Computed values

1. orthorhombic NiSi (nickel monosilicide) (Pnma, #62), Ni_i center: PBEsol + dilute-defect thermodynamics (remark: not checked against measurements) effective defect formation energy in the stoichiometric compound at low temperature 1.35 eV
2. orthorhombic TiSi2 (titanium disilicide) (Fddd, #70), Si_i center, axes labelled so that c > b > a: RPBE + dilute-defect thermodynamics (remark: not checked against measurements; a host atom left its site as it relaxed) effective defect formation energy in the stoichiometric compound at low temperature 2.35 eV
3. orthorhombic HfSi2 (hafnium disilicide) (Cmcm, #63), V_Hf center: RPBE + dilute-defect thermodynamics (remark: not checked against measurements) effective defect formation energy in the stoichiometric compound at low temperature 0.57 eV
4. rhombohedral Al5Mo (R-3c, #167), Mo_i center: RPBE + dilute-defect thermodynamics (remark: not checked against measurements; a host atom left its site as it relaxed; may depend on the cell's size) effective defect formation energy in the stoichiometric compound at low temperature 5.99 eV
5. orthorhombic ZrSi2 (zirconium disilicide) (Cmcm, #63), Zr_Si center, Si site, Wyckoff 4c, nearest neighbor Si, d_NN = 2.60 Å: r²SCAN + dilute-defect thermodynamics (remark: not checked against measurements) effective defect formation energy in the stoichiometric compound at low temperature 4.94 eV
6. orthorhombic HfAl (Cmcm, #63), Al_Hf center: r²SCAN + dilute-defect thermodynamics (remark: not checked against measurements) effective defect formation energy in the stoichiometric compound at low temperature 1.33 eV
7. hexagonal Ti5Si3 (pentatitanium trisilicide) (P63/mcm, #193), V_Ti center, Ti site, Wyckoff position 4d: r²SCAN + dilute-defect thermodynamics (remark: not checked against measurements; its electronic state is unsure) effective defect formation energy in the stoichiometric compound at low temperature 2.71 eV
8. monoclinic Al8Mo3 (C2/m, #12), V_Al center, Al(4i) site with d_NN = 2.55 Å (to Mo), cell angle β = 101°: r²SCAN + dilute-defect thermodynamics (remark: not checked against measurements) effective defect formation energy in the stoichiometric compound at low temperature 1.96 eV
9. Al6Re (Cmcm), interstitial Al: r²SCAN + dilute-defect thermodynamics (remark: not checked against measurements; a host atom left its site as it relaxed) effective defect formation energy in the stoichiometric compound at low temperature 1.24 eV
10. tetragonal Mo5Si3 (pentamolybdenum trisilicide) (I4/mcm, #140), Si_Mo center, 4b sublattice of Mo: RPBE + dilute-defect thermodynamics (remark: not checked against measurements) effective defect formation energy in the stoichiometric compound at low temperature 1.56 eV
11. orthorhombic PtSi (platinum monosilicide) (Pnma, #62), V_Si center: r²SCAN + dilute-defect thermodynamics (remark: not checked against measurements; the crystal distorts easily, so it may depend on the cell) effective defect formation energy in the stoichiometric compound at low temperature 0.28 eV
12. tetragonal Al4Ca (I4/mmm, #139), V_Al center, Al site, Wyckoff position 4d: r²SCAN + dilute-defect thermodynamics (remark: not checked against measurements; a host atom left its site as it relaxed) effective defect formation energy in the stoichiometric compound at low temperature 0.71 eV
13. tetragonal Ta2Si (ditantalum silicide) (I4/mcm, #140), V_Si center: RPBE + dilute-defect thermodynamics (remark: not checked against measurements) effective defect formation energy in the stoichiometric compound at low temperature 2.42 eV
14. cubic AuAl2 (gold dialuminide) (Fm-3m, #225), V_Au center: r²SCAN + dilute-defect thermodynamics (remark: not checked against measurements) effective defect formation energy in the stoichiometric compound at low temperature 2.26 eV
15. TaSi2 (P6222), interstitial Ta: PBEsol + dilute-defect thermodynamics (remark: not checked against measurements; may not be converged with the cell's size) effective defect formation energy in the stoichiometric compound at low temperature 6.90 eV
16. Ni2Si (Pnma), Ni vacancy, the 4c Ni site whose nearest neighbor is Si at 2.29 Å: RPBE + dilute-defect thermodynamics (remark: not checked against measurements) effective defect formation energy in the stoichiometric compound at low temperature 0.83 eV